Computed values

compound & system & theory & remark & ¹¹⁵In nuclear quadrupole coupling constant (C_Q) [MHz] & η (EFG) \\
\hline
amorphous InGaZnO4 & In atom (bonded to 6 O; to 5 O without the defect; 2.95 Å from the defect) at interstitial H (charge -1; as a hydroxyl; nearest metals Zn at 2.5 Å, Zn at 2.5 Å, Ga at 2.7 Å, In at 2.9 Å and Ga at 3.0 Å) & r2SCAN meta-GGA & such values missed their lab check, which had only other elements; a learned potential made the glass; it may ionize in a larger cell; metals trap two of the electrons, and in HSE06 such forms are almost never as stable as charge +1 & -218 & 0.45 \\